[r²SCAN] Al-terminated L12 Al3Sc(210) with a flat, clean surface, primitive surface cell: surface interlayer relaxation Δd12/d0 (negative for contraction) = -16.4 %
[r²SCAN] fluorite CoSi2(211) with a flat, clean surface, primitive surface cell: surface interlayer relaxation Δd12/d0 (negative for contraction) = -12.3 %
[r²SCAN] flat, uncovered fcc-Ir(110) surface without adsorbates, primitive surface cell: surface interlayer relaxation Δd12/d0 (negative for contraction) = -13.3 %
[r²SCAN] fluorite PtAl2(110) with a flat, clean surface, primitive surface cell: surface interlayer relaxation Δd12/d0 (negative for contraction) = -4.7 %